Computed values

Compound & Symmetry & System & Functional & Calculated VBM–CBM gap [eV] \\
\hline
CaIn & Pm-3m & in the CaLi lattice & WC+SOC & 0.00 \\